Relaxed structures from a DFT study of these cases:
- C on O's site with added H near the interface of amorphous HfO2 on amorphous InGaZn4O7
- C on O's site near the interface of amorphous HfO2 on amorphous InGaZn4O7

They can include metastable forms and reference structures, such as a clean host or a free molecule. Learned potentials proposed many of the starting structures, and made any amorphous part.

A periodic cell (CGa11HHf40In11O156Zn44, net moment 1 μB), relaxed in r2SCAN:
264
Lattice="11 0 0 0 11 0 0 0 26.5684" pbc="T T T"
O 4.346 8.551 0.172
O 10.922 7.055 0.518
O 2.883 6.394 0.722
O 9.695 9.443 0.841
In 1.453 2.438 0.855
O 6.723 8.914 0.937
Zn 0.164 10.694 1.043
Zn 7.286 7.051 1.076
O 6.173 5.464 1.303
Zn 5.847 1.76 1.465
O 1.165 4.396 1.458
Zn 2.863 8.293 1.524
O 5.14 10.939 1.527
O 1.853 9.894 1.583
In 7.965 10.457 1.577
O 10.839 1.483 1.999
Zn 4.42 5.853 1.98
Zn 10.145 7.904 2.128
Zn 3.318 0.012 2.203
O 7.761 1.39 2.322
Zn 5.492 9.061 2.548
O 2.575 1.837 2.553
O 5.311 3.236 2.581
O 8.891 4.055 2.593
Ga 9.288 2.293 2.748
Zn 6.913 4.268 2.681
O 8.41 7.185 2.723
Zn 1.531 5.469 2.926
O 4.256 7.62 2.901
O 0.103 6.553 3.526
O 3.328 5.229 3.605
O 7.077 9.872 3.561
Zn 0.952 1.654 3.697
In 3.736 3.077 3.872
O 10.205 9.143 3.907
In 9.082 5.639 4.02
O 4.081 10.43 3.997
Zn 8.193 8.53 4.321
Zn 5.868 0.154 4.397
O 9.99 1.862 4.49
O 2.21 8.239 4.513
O 7.165 4.799 4.596
Ga 3.605 6.884 4.646
Ga 0.403 7.952 4.711
Zn 10.196 10.895 4.762
O 1.314 0.066 5.034
O 5.152 1.942 5.02
O 1.907 2.923 5.131
Ga 2.809 9.886 5.15
Zn 6.425 3.299 5.469
O 8.328 7.13 5.621
O 10.165 4.941 5.716
O 5.082 7.26 5.689
Zn 1.087 4.617 5.894
Zn 9.458 3.12 6.028
O 2.457 5.99 6.146
Zn 6.592 6.071 6.068
Ga 1.58 1.46 6.329
O 9.209 10.474 6.352
O 6.151 10.711 6.38
O 0.178 7.797 6.529
O 7.764 2.356 6.731
Zn 4.921 1.248 6.811
Zn 5.385 8.853 6.772
O 5.422 4.451 6.851
O 3.316 9.279 6.874
Ga 7.781 0.439 6.979
O 3.092 0.912 7.181
H 10.249 1.161 7.247
In 9.51 6.519 7.281
O 10.872 3.151 7.439
Zn 3.799 5.309 7.432
Zn 2.045 7.655 7.434
Zn 10.382 9.408 7.432
C 0.13 1.717 7.566
O 7.705 5.497 7.943
In 6.644 3.648 8.426
O 6.329 8.279 8.376
Ga 2.776 10.456 8.374
O 1.127 9.515 8.498
O 5.272 2.018 8.565
O 3.416 6.95 8.732
O 7.694 0.263 8.789
O 2.756 4.2 8.794
O 10.754 5.743 8.769
O 9.416 8.388 8.812
Zn 0.771 4.147 8.901
Zn 3.394 2.421 9.247
Ga 0.491 1.262 9.445
Zn 5.773 0.483 9.617
In 6.805 6.504 9.563
Zn 4.623 8.278 9.616
O 4.248 10.178 9.572
O 2.275 0.767 9.712
In 7.731 9.36 9.824
O 5.396 4.974 10.032
O 0.697 2.859 10.311
In 10.971 9.227 10.313
O 10.22 0.248 10.351
O 7.443 3.195 10.426
In 3.333 5.587 10.397
Zn 8.274 1.385 10.458
Ga 10.299 6.167 10.48
O 8.456 6.268 10.889
O 6.278 8.096 10.907
O 0.586 7.362 10.979
O 6.928 0.074 11.133
O 4.056 2.242 11.115
Zn 5.605 3.436 11.379
In 3.393 0.093 11.513
O 9.058 9.077 11.511
Zn 8.448 4.418 11.637
O 3.779 7.361 11.56
O 10.433 4.772 11.738
Zn 10.714 2.811 11.93
O 1.585 9.973 11.887
Zn 2.08 8.106 12.086
O 2.406 4.829 12.152
O 9.089 1.751 12.331
Zn 2.595 2.815 12.304
Zn 9.547 10.828 12.254
Zn 8.303 7.566 12.523
Ga 5.215 8.072 12.533
O 4.767 9.861 12.594
Zn 6.433 10.867 12.972
O 0.995 1.915 13.082
Zn 0.629 5.56 13.078
O 5.165 4.073 13.2
O 6.545 7.095 13.404
O 3.677 0.983 13.489
O 8.203 4.206 13.564
O 1.453 7.249 13.698
Zn 1.106 10.979 13.712
O 6.543 1.691 13.818
Zn 3.512 5.045 13.785
Ga 8.255 2.38 13.909
O 9.535 6.792 13.88
O 10.252 10.086 13.893
Zn 6.498 5.172 13.956
Zn 10.776 8.221 14.281
O 7.193 9.621 14.275
O 2.918 3.24 14.398
O 10.95 4.38 14.63
O 4.503 8.234 14.648
Zn 4.085 10.317 14.585
Hf 4.772 2.269 14.675
O 2.183 9.818 14.913
Hf 1.103 2.764 15.039
O 9.326 1.598 15.188
Hf 9.276 5.35 15.313
Hf 2.577 7.783 15.391
Hf 8.764 10.373 15.371
O 3.057 5.817 15.495
Hf 6.516 7.894 15.505
O 7.256 5.948 15.61
O 0.955 0.946 15.707
O 4.769 0.73 16.023
O 5.063 3.813 16.048
O 0.633 7.957 16.111
O 8.462 8.39 16.119
O 8.206 3.814 16.217
O 7.552 0.493 16.546
O 10.251 10.027 16.632
O 1.854 3.369 16.85
Hf 1.313 10.319 16.892
O 5.354 6.578 17.006
O 5.849 9.13 16.974
O 9.804 6.051 17.126
Hf 8.75 2.116 17.214
Hf 3.388 4.689 17.18
O 2.896 8.783 17.183
Hf 6.592 4.727 17.359
Hf 10.098 8.053 17.447
Hf 5.847 0.091 17.658
O 1.97 0.708 18.134
O 10.253 3.531 18.052
Hf 4.467 7.933 18.181
O 10.144 1.044 18.308
O 7.228 2.853 18.305
O 2.987 6.262 18.404
Hf 0.911 2.31 18.52
O 4.894 4.275 18.527
O 0.34 9.38 18.633
O 7.666 5.81 18.74
O 8.751 8.642 18.921
O 7.472 0.257 19.014
O 4.736 9.881 18.959
O 5.086 1.487 19.215
Hf 9.551 5.114 19.184
O 2.307 3.803 19.256
O 0.278 6.828 19.338
Hf 9.342 10.595 19.552
O 5.601 7.409 19.839
Hf 4.179 3.216 20.097
Hf 1.814 5.655 20.139
Hf 7.186 1.961 20.305
Hf 7.637 7.669 20.293
O 8.633 3.605 20.357
Hf 1.041 8.746 20.379
O 0.612 1.982 20.519
O 2.375 10.288 20.554
Hf 4.335 10.946 20.556
O 10.916 4.655 20.741
O 2.689 7.546 20.737
O 8.957 1.087 20.849
O 8.946 6.375 20.946
O 10.85 10.311 21.047
O 5.887 3.385 21.118
O 3.316 1.647 21.184
O 3.578 4.992 21.219
O 8.319 9.482 21.281
O 6.138 0.491 21.435
Hf 9.982 2.711 21.563
Hf 4.664 7.324 21.682
Hf 1.564 0.691 21.828
O 4.674 9.406 21.889
O 10.933 7.942 22.057
O 6.677 7.95 22.167
O 1.379 5.871 22.341
Hf 10.184 5.861 22.485
O 7.849 2.495 22.67
O 5.739 5.838 22.662
Hf 6.545 10.004 22.721
Hf 9.845 9.818 22.827
O 10.82 1.108 22.939
O 1.723 3.205 22.968
Hf 6.53 4.016 22.982
O 1.639 9.676 22.985
O 10.281 3.895 23.198
Hf 2.948 4.627 23.157
O 3.566 7.214 23.398
Hf 1.541 7.672 23.427
O 8.252 5.43 23.456
O 4.609 3.426 23.643
O 8.25 10.828 23.562
O 2.344 0.948 23.779
O 8.824 8.191 23.754
Hf 7.07 7.031 24.091
O 5.695 0.544 24.231
Hf 0.517 2.403 24.482
O 10.957 6.664 24.468
O 6.031 8.845 24.52
Hf 7.733 1.444 24.662
O 10.759 9.623 24.709
Hf 4.043 1.823 24.857
Zn 9.105 4.073 24.884
O 2.46 5.59 24.893
O 7.157 3.511 24.979
Hf 1.821 10.371 24.976
O 9.524 2.023 25.105
O 5.564 6.07 25.274
O 2.119 8.35 25.272
Hf 3.864 7.092 25.515
O 2.367 2.846 25.604
Hf 9.83 8.048 25.614
O 10.94 4.041 25.714
O 3.634 10.959 25.764
O 8.158 6.973 25.898
O 0.805 0.802 26.05
Hf 5.525 10.119 26.086
O 7.263 0.314 26.311
Zn 5.884 4.335 26.258
O 5.082 2.538 26.388
Hf 1.03 5.573 26.353

A periodic cell (CGa11HHf40In11O156Zn44, net moment 1 μB), relaxed in r2SCAN:
264
Lattice="11 0 0 0 11 0 0 0 26.5684" pbc="T T T"
O 4.389 8.591 0.127
O 10.955 7.065 0.511
O 2.955 6.448 0.646
In 1.508 2.474 0.834
O 6.773 8.945 0.925
O 9.753 9.44 0.913
Zn 7.314 7.084 1.075
Zn 0.181 10.752 1.063
O 6.183 5.516 1.309
Zn 5.913 1.763 1.413
O 1.296 4.439 1.441
Zn 2.867 8.336 1.45
O 1.868 9.93 1.548
O 5.178 10.952 1.513
In 8.016 10.479 1.57
O 10.884 1.544 2.024
Zn 4.442 6.012 1.959
Zn 10.198 7.842 2.141
Zn 3.349 0.024 2.179
O 7.812 1.406 2.302
O 2.675 1.833 2.454
Zn 5.531 9.149 2.526
O 5.435 3.195 2.584
O 8.921 4.087 2.661
Zn 6.942 4.335 2.687
O 8.442 7.2 2.742
Ga 9.314 2.319 2.765
O 4.243 7.789 2.87
Zn 1.501 5.184 3.161
O 3.479 5.406 3.583
O 0.136 6.552 3.571
O 7.097 9.939 3.575
Zn 1.033 1.829 3.676
In 3.764 3.208 3.731
O 4.085 10.545 4.025
In 9.07 5.664 4.096
O 10.174 9.18 4.085
Zn 8.15 8.522 4.288
Zn 5.877 0.271 4.366
O 1.723 3.537 4.363
O 9.952 1.839 4.517
O 7.11 4.877 4.607
Ga 3.644 7.028 4.616
O 2.202 8.374 4.577
Ga 0.421 7.949 4.757
Zn 10.268 10.94 4.763
O 5.068 2.044 5.036
O 1.343 0.309 5.05
Ga 2.793 10.039 5.165
Zn 6.399 3.362 5.484
O 8.3 7.191 5.661
O 5.128 7.428 5.651
O 10.108 4.971 5.806
Zn 1.166 4.782 5.85
Zn 9.684 3.097 6.051
Zn 6.536 6.135 6.085
O 2.535 6.139 6.179
O 6.212 10.842 6.355
Ga 1.176 1.469 6.581
O 0.175 7.743 6.569
Zn 5.458 8.99 6.724
Zn 4.715 1.288 6.76
O 7.816 2.484 6.752
O 9.614 10.887 6.778
O 0.731 3.224 6.914
O 5.357 4.507 6.863
O 3.337 9.476 6.902
Ga 7.739 0.626 7.077
O 2.845 1.119 7.333
In 9.459 6.481 7.32
C 10.506 0.887 7.458
Zn 3.722 5.284 7.504
Zn 2.097 7.713 7.476
Zn 10.454 9.269 7.548
H 9.892 1.779 7.625
O 7.614 5.538 7.964
In 6.563 3.676 8.434
O 6.364 8.383 8.368
Ga 2.668 10.52 8.433
O 5.22 2.005 8.495
O 1.188 9.341 8.606
Zn 0.699 3.92 8.753
O 10.668 5.55 8.754
O 9.386 8.304 8.844
O 7.67 0.313 8.851
O 2.669 4.199 8.908
O 3.416 6.993 8.855
Zn 3.284 2.37 9.193
Ga 0.135 0.928 9.367
Zn 4.655 8.386 9.447
In 6.765 6.491 9.617
O 4.138 10.262 9.609
Zn 5.694 0.578 9.705
O 1.974 0.8 9.762
O 10.749 2.643 9.857
In 7.711 9.367 9.854
O 5.335 4.947 10.017
O 7.339 3.161 10.439
In 10.941 8.993 10.428
Zn 8.207 1.393 10.522
In 3.276 5.564 10.461
Ga 10.287 5.949 10.477
O 10.088 10.91 10.454
O 8.434 6.149 10.908
O 6.047 8.025 10.872
O 4.054 2.099 11.021
O 0.602 7.131 11.018
O 6.863 0.002 11.159
Zn 5.538 3.403 11.36
In 3.288 0.01 11.532
O 8.934 8.895 11.562
Zn 8.42 4.294 11.661
Zn 10.781 2.65 11.781
O 10.412 4.591 11.751
O 1.566 9.784 11.893
O 2.277 4.611 12.086
O 3.719 6.892 12.129
Zn 2.082 7.956 12.194
O 9.071 1.644 12.334
Zn 9.376 10.673 12.301
Zn 2.733 2.689 12.401
Zn 8.289 7.394 12.576
Ga 5.165 7.972 12.587
O 4.669 9.752 12.598
O 1.012 1.825 12.992
Zn 6.333 10.801 13
Zn 0.569 5.449 13.093
O 5.125 4.023 13.172
O 6.534 7.038 13.436
O 3.7 0.963 13.456
O 8.166 4.131 13.586
Zn 3.475 5.142 13.617
Zn 1.02 10.893 13.717
O 6.53 1.637 13.824
O 1.373 7.132 13.782
Ga 8.257 2.303 13.909
O 9.542 6.678 13.9
O 10.203 9.99 13.903
Zn 6.46 5.097 13.989
Zn 10.733 8.136 14.349
O 7.146 9.596 14.305
O 2.934 3.226 14.401
Zn 4.053 10.279 14.61
Hf 4.785 2.254 14.692
O 10.921 4.278 14.651
O 4.506 8.226 14.739
O 2.16 9.737 14.874
Hf 1.123 2.704 14.999
O 9.315 1.536 15.207
Hf 9.264 5.264 15.346
O 3.092 5.771 15.442
Hf 2.571 7.727 15.424
Hf 8.73 10.329 15.395
Hf 6.497 7.851 15.542
O 0.971 0.871 15.63
O 7.249 5.899 15.626
O 4.739 0.695 16.026
O 5.091 3.782 16.044
O 8.46 8.346 16.123
O 8.182 3.758 16.238
O 0.638 7.948 16.167
O 7.515 0.474 16.546
O 10.235 10 16.645
O 1.832 3.322 16.82
Hf 1.298 10.279 16.88
O 5.359 6.57 17.021
O 5.868 9.106 17.025
Hf 3.378 4.651 17.127
O 9.8 6.021 17.13
Hf 8.721 2.07 17.241
O 2.892 8.785 17.189
Hf 6.591 4.717 17.384
Hf 10.094 8.023 17.478
Hf 5.828 0.075 17.67
O 1.943 0.691 18.101
O 10.24 3.511 18.068
Hf 4.457 7.927 18.195
O 10.15 1.027 18.303
O 7.23 2.868 18.343
O 2.96 6.236 18.331
Hf 0.901 2.3 18.515
O 4.875 4.272 18.505
O 0.333 9.375 18.652
O 7.672 5.819 18.75
O 8.74 8.656 18.922
O 7.486 0.288 19.005
O 4.715 9.879 18.975
O 5.08 1.485 19.211
O 2.303 3.795 19.229
Hf 9.559 5.106 19.187
O 0.259 6.816 19.307
Hf 9.348 10.596 19.567
O 5.614 7.408 19.832
Hf 4.178 3.221 20.086
Hf 1.821 5.66 20.094
Hf 7.197 1.978 20.324
Hf 7.645 7.667 20.288
O 8.637 3.627 20.386
Hf 1.061 8.768 20.387
O 0.617 1.985 20.515
O 2.728 7.554 20.645
O 2.384 10.304 20.58
Hf 4.345 10.961 20.568
O 10.932 4.657 20.738
O 8.972 1.108 20.85
O 8.964 6.388 20.942
O 5.885 3.404 21.111
O 10.862 10.332 21.052
O 3.324 1.663 21.186
O 3.563 4.984 21.201
O 8.332 9.502 21.287
O 6.152 0.505 21.436
Hf 10.002 2.728 21.566
Hf 4.677 7.348 21.672
Hf 1.57 0.718 21.843
O 4.703 9.422 21.889
O 10.95 7.957 22.05
O 6.698 7.957 22.156
O 1.396 5.901 22.314
Hf 10.2 5.878 22.474
O 5.735 5.859 22.65
O 7.84 2.51 22.671
Hf 6.59 10.01 22.705
Hf 9.881 9.847 22.847
O 1.7 3.194 22.925
O 10.824 1.124 22.952
Hf 6.527 4.042 22.977
O 1.599 9.697 23.005
Hf 2.925 4.617 23.133
O 10.284 3.919 23.203
O 8.262 5.457 23.444
O 3.572 7.292 23.37
Hf 1.542 7.679 23.445
O 4.608 3.447 23.623
O 8.274 10.858 23.559
O 2.37 0.957 23.779
O 8.841 8.227 23.763
Hf 7.098 7.052 24.088
O 5.716 0.573 24.238
Hf 0.514 2.441 24.49
O 10.956 6.694 24.454
O 6.064 8.871 24.504
Hf 7.748 1.478 24.65
Hf 4.06 1.846 24.848
O 2.461 5.65 24.835
O 10.753 9.669 24.752
Zn 9.118 4.119 24.898
O 7.165 3.546 24.976
Hf 1.829 10.401 24.993
O 9.532 2.067 25.115
O 5.595 6.092 25.259
O 2.124 8.383 25.28
Hf 3.905 7.137 25.468
O 2.382 2.902 25.554
Hf 9.855 8.063 25.621
O 10.964 4.086 25.719
O 3.651 10.994 25.77
O 8.185 6.984 25.9
O 0.82 0.853 26.054
Hf 5.555 10.157 26.065
O 7.29 0.355 26.313
Zn 5.893 4.369 26.268
O 5.085 2.577 26.382
Hf 1.099 5.599 26.376

A periodic cell (CGa11HHf40In11O156Zn44, charge -1), relaxed in r2SCAN:
264
Lattice="11 0 0 0 11 0 0 0 26.5684" pbc="T T T"
O 4.398 8.617 0.102
O 2.97 6.462 0.638
O 10.957 7.136 0.583
In 1.434 2.577 0.828
O 6.756 8.974 0.93
O 9.721 9.504 0.946
Zn 7.349 7.132 1.149
Zn 0.125 10.832 1.078
O 6.191 5.561 1.321
O 1.891 9.999 1.279
Zn 5.894 1.818 1.444
Zn 2.869 8.377 1.415
O 5.182 0.008 1.472
O 1.274 4.529 1.472
In 7.971 10.509 1.634
O 10.837 1.612 2.019
Zn 4.431 6.008 1.974
Zn 3.327 0.092 2.076
O 7.773 1.46 2.325
Zn 10.191 7.968 2.253
O 2.637 1.888 2.404
Zn 5.493 9.174 2.543
O 5.372 3.284 2.56
O 8.897 4.111 2.734
Zn 6.929 4.364 2.703
Ga 9.282 2.336 2.848
O 8.44 7.294 2.8
O 4.2 7.799 2.844
Zn 1.445 5.221 3.222
O 3.441 5.438 3.615
O 7.015 9.966 3.568
Zn 0.98 1.849 3.673
In 3.705 3.231 3.715
O 0.111 6.57 3.672
O 4.069 10.494 3.891
In 9.021 5.748 4.133
O 10.295 9.263 4.063
Zn 5.798 0.272 4.378
O 1.689 3.56 4.393
O 9.969 1.845 4.561
O 7.057 4.91 4.62
Ga 3.605 7.068 4.597
O 2.192 8.381 4.611
Zn 8.227 8.799 4.555
Ga 0.401 7.987 4.847
O 1.55 0.459 4.962
O 5.01 2.086 5.007
Ga 2.816 10.071 5.119
Zn 10.271 10.964 5.181
Zn 6.353 3.386 5.478
O 8.259 7.202 5.698
O 5.037 7.418 5.696
O 10.03 4.952 5.844
Zn 1.048 4.707 5.909
O 8.585 10.274 6.026
Zn 9.584 3.055 6.101
Zn 6.504 6.176 6.083
O 2.376 6.1 6.28
O 5.899 10.886 6.389
Ga 1.233 1.397 6.593
O 0.056 7.865 6.647
O 7.755 2.419 6.725
Zn 4.645 1.378 6.767
Zn 5.33 9.007 6.764
Ga 7.581 0.511 6.937
O 0.504 3.055 6.911
O 5.35 4.518 6.882
O 3.306 9.573 6.873
In 9.459 6.496 7.331
C 0.086 0.065 7.405
Zn 9.852 9.478 7.362
H 0.85 10.271 7.371
O 2.878 1.228 7.46
Zn 3.7 5.285 7.487
Zn 1.95 7.617 7.599
O 7.63 5.504 8
In 6.594 3.656 8.425
O 6.324 8.344 8.355
O 5.256 2.041 8.516
Ga 2.696 10.48 8.486
O 7.695 0.252 8.745
Zn 0.634 3.838 8.739
O 10.69 5.534 8.754
O 3.532 6.859 8.846
O 9.324 8.297 8.809
O 2.597 4.148 8.914
O 1.631 8.991 8.975
Ga 0.163 0.821 9.223
Zn 3.28 2.34 9.209
Zn 4.609 8.36 9.454
Zn 5.753 0.577 9.645
In 6.74 6.465 9.616
O 4.229 10.27 9.611
O 10.627 2.496 9.743
O 1.982 0.737 9.832
In 7.666 9.341 9.848
O 5.369 4.885 10.054
In 10.953 8.937 10.269
Zn 8.322 1.339 10.407
O 7.38 3.091 10.417
O 10.111 10.861 10.398
In 3.315 5.492 10.457
Ga 10.268 5.899 10.477
O 8.421 6.089 10.908
O 6.041 7.995 10.868
O 4.061 2.09 11.032
O 6.912 0.002 11.109
O 0.493 7.113 11.105
Zn 5.583 3.33 11.36
O 8.916 8.859 11.525
In 3.299 10.976 11.519
Zn 8.437 4.223 11.64
Zn 10.8 2.538 11.685
O 10.44 4.492 11.693
O 1.582 9.784 11.967
O 2.296 4.588 12.088
O 3.707 6.887 12.1
Zn 2.048 7.937 12.167
Zn 9.437 10.607 12.25
O 9.097 1.582 12.302
Zn 2.744 2.658 12.398
Zn 8.299 7.368 12.553
Ga 5.159 7.946 12.587
O 4.707 9.739 12.592
O 1.019 1.817 12.972
Zn 0.569 5.413 13.05
Zn 6.381 10.775 12.95
O 5.147 3.996 13.168
O 6.541 7.017 13.426
O 3.72 0.941 13.458
O 8.191 4.091 13.571
Zn 3.487 5.112 13.621
Zn 1.048 10.85 13.693
O 6.552 1.607 13.799
O 1.393 7.091 13.783
Ga 8.289 2.257 13.866
O 9.549 6.646 13.883
O 10.21 9.955 13.895
Zn 6.489 5.074 13.969
Zn 10.75 8.102 14.322
O 7.156 9.58 14.3
O 2.952 3.202 14.399
O 10.94 4.262 14.638
Zn 4.079 10.259 14.593
Hf 4.809 2.229 14.678
O 4.519 8.197 14.726
O 2.193 9.717 14.895
Hf 1.136 2.68 14.981
O 9.325 1.516 15.196
Hf 9.283 5.242 15.34
O 3.118 5.747 15.448
Hf 2.581 7.703 15.42
Hf 8.745 10.31 15.381
Hf 6.51 7.832 15.534
O 0.986 0.845 15.606
O 7.264 5.879 15.611
O 4.766 0.68 16.024
O 5.104 3.755 16.047
O 8.471 8.332 16.122
O 8.203 3.746 16.242
O 0.647 7.936 16.158
O 7.535 0.453 16.548
O 10.249 9.988 16.64
O 1.839 3.295 16.813
Hf 1.313 10.261 16.868
O 5.387 6.559 17.025
O 5.875 9.092 17.019
Hf 3.391 4.616 17.127
O 9.822 6.012 17.12
Hf 8.735 2.051 17.234
O 2.903 8.751 17.196
Hf 6.607 4.703 17.38
Hf 10.105 8.016 17.473
Hf 5.844 0.061 17.671
O 1.952 0.673 18.093
O 10.259 3.5 18.07
Hf 4.473 7.911 18.199
O 10.162 1.016 18.303
O 7.246 2.85 18.34
O 2.979 6.209 18.328
Hf 0.914 2.283 18.521
O 4.892 4.256 18.509
O 7.693 5.798 18.743
O 0.347 9.366 18.656
O 8.757 8.651 18.925
O 7.499 0.277 19.013
O 4.722 9.869 18.977
O 5.086 1.476 19.213
O 2.32 3.78 19.225
Hf 9.578 5.098 19.186
O 0.277 6.809 19.312
Hf 9.363 10.591 19.584
O 5.64 7.408 19.839
Hf 4.191 3.212 20.096
Hf 1.843 5.653 20.093
Hf 7.216 1.98 20.327
Hf 7.667 7.673 20.304
O 8.659 3.627 20.382
Hf 1.074 8.76 20.39
O 0.637 1.973 20.522
O 2.754 7.549 20.629
O 2.401 10.289 20.618
Hf 4.361 10.956 20.574
O 10.954 4.654 20.743
O 8.992 1.116 20.848
O 8.985 6.385 20.943
O 5.902 3.406 21.112
O 10.881 10.326 21.067
O 3.343 1.651 21.207
O 3.566 4.97 21.209
O 8.357 9.505 21.294
O 6.171 0.509 21.435
Hf 10.023 2.734 21.574
Hf 4.699 7.361 21.682
Hf 1.586 0.711 21.877
O 4.733 9.427 21.895
O 10.966 7.96 22.07
O 6.726 7.962 22.167
O 1.409 5.915 22.327
Hf 10.217 5.889 22.483
O 5.747 5.868 22.645
O 7.861 2.531 22.666
Hf 6.627 10.021 22.711
O 1.718 3.193 22.916
Hf 9.926 9.858 22.889
O 10.829 1.14 22.953
Hf 6.543 4.055 22.983
Hf 2.93 4.623 23.146
O 1.567 9.717 23.07
O 10.308 3.937 23.21
O 3.586 7.329 23.375
O 8.287 5.482 23.453
Hf 1.551 7.69 23.479
O 4.623 3.46 23.621
O 8.306 10.885 23.554
O 2.342 0.966 23.829
O 8.863 8.257 23.796
Hf 7.128 7.074 24.114
O 5.75 0.595 24.239
Hf 0.541 2.449 24.493
O 10.961 6.721 24.505
O 6.096 8.89 24.5
Hf 7.765 1.491 24.664
O 2.457 5.682 24.83
O 10.745 9.712 24.819
Hf 4.069 1.873 24.865
Zn 9.15 4.131 24.908
O 7.19 3.57 24.978
O 9.551 2.1 25.112
Hf 1.836 10.414 25.099
O 5.613 6.103 25.253
O 2.119 8.376 25.312
Hf 3.926 7.149 25.468
O 2.41 2.934 25.559
O 0.007 4.106 25.746
Hf 9.852 8.108 25.689
O 3.688 0.023 25.762
O 8.186 7.016 25.935
O 0.81 0.92 26.069
Hf 5.59 10.182 26.067
O 7.337 0.361 26.314
Zn 5.928 4.402 26.284
O 5.122 2.608 26.373
Hf 1.095 5.681 26.394
